Calculated properties

21R-SiC by PBEsol -> energy relative to the P63mc phase -0.64 meV atom⁻¹